First-principles data

| compound | symmetry | case | method | remark | result |
|---|---|---|---|---|---|
| Cu2AlGaO4 | P-3m1 | -2.4% biaxial strain in the (10-10) plane | PBE | - | elastic strain energy 17.15 meV/atom; average in-plane stress (σxx + σyy)/2 (tensile > 0) -10.63 GPa |
| Fe4Co | Fmmm | (001) in-plane biaxial strain of -1% | EAM (force field) | - | elastic strain energy 2.586 meV/atom; average in-plane stress (σxx + σyy)/2 (tensile > 0) -3.660 GPa |
| PbSnSeTe | R3m | under biaxial strain of -3.6% in the (0001) plane, other dimensions fixed | TPSS | - | elastic strain energy 28.29 meV/atom; average in-plane stress (σxx + σyy)/2 (tensile > 0) -4.259 GPa |
| GaAlNP | Pmm2 | +1.5% uniaxial strain along [100], other dimensions held | PBEsol | - | elastic strain energy 2.462 meV/atom; uniaxial tensile stress (negative in compression) 3.589 GPa |
| coesite (silica) | - | (001) in-plane biaxial strain of -3% | PBEsol | - | elastic strain energy 13.07 meV/atom; average in-plane stress (σxx + σyy)/2 (tensile > 0) -6.264 GPa |
| tetragonal perovskite barium titanate | - | (110) in-plane biaxial strain of +2% | rigid-ion Morse (force field) | doubtful | elastic strain energy 10.63 meV/atom; average in-plane stress (σxx + σyy)/2 (tensile > 0) 6.438 GPa |
| Ga4Al2PAs5 | Cm | under biaxial strain of +3% in the (100) plane, other dimensions fixed | GFN1-xTB (tight binding) | - | elastic strain energy 16.95 meV/atom; average in-plane stress (σxx + σyy)/2 (tensile > 0) 3.707 GPa |
| Zn5Se2Te3 | R3m | -2.4% biaxial strain in the (0001) plane | PBEsol | - | elastic strain energy 11.15 meV/atom; average in-plane stress (σxx + σyy)/2 (tensile > 0) -2.882 GPa |
| SiGe | Pmm2 | (001) in-plane biaxial strain of +0.8% | PET-OMat-S (machine-learned potential) | - | elastic strain energy 1.112 meV/atom; average in-plane stress (σxx + σyy)/2 (tensile > 0) 1.045 GPa |
| In6NP3Sb2 | P3m1 | [1-100] axis strained uniaxially by -1.6% | PBE | - | elastic strain energy 1.231 meV/atom; uniaxial tensile stress (negative in compression) -0.891 GPa |
| Nb3W3C2N4 | Cm | (001) in-plane biaxial strain of +0.75% | SevenNet-0 (machine-learned potential) | - | elastic strain energy 0.953 meV/atom; average in-plane stress (σxx + σyy)/2 (tensile > 0) 1.939 GPa |
| InGaAlN3 | P3m1 | (0001) in-plane biaxial strain of -0.75% | PET-MAD-S 1.6+D3(BJ) (machine-learned potential) | - | elastic strain energy 1.591 meV/atom; average in-plane stress (σxx + σyy)/2 (tensile > 0) -2.843 GPa |
| CdZn3S2Te2 | Cmm2 | (010) in-plane biaxial strain of +1% | PET-MAD-S 1.6 (machine-learned potential) | - | elastic strain energy 1.623 meV/atom; average in-plane stress (σxx + σyy)/2 (tensile > 0) 0.998 GPa |
| Pb2ZrNbO6 | P4/mmm | under biaxial strain of +2% in the (001) plane, other dimensions fixed | SevenNet-0 (machine-learned potential) | - | elastic strain energy 12.79 meV/atom; average in-plane stress (σxx + σyy)/2 (tensile > 0) 6.727 GPa |
| iron (Fe) | I4/mmm | (100) in-plane biaxial strain of -3% | PBE | doubtful | elastic strain energy 32.65 meV/atom |
| phosphorus tribromide (PBr3) | P6_3 | under biaxial strain of +1% in the (0001) plane, other dimensions fixed | rev-vdW-DF2 | - | elastic strain energy -0.016 meV/atom; average in-plane stress (σxx + σyy)/2 (tensile > 0) 0.176 GPa |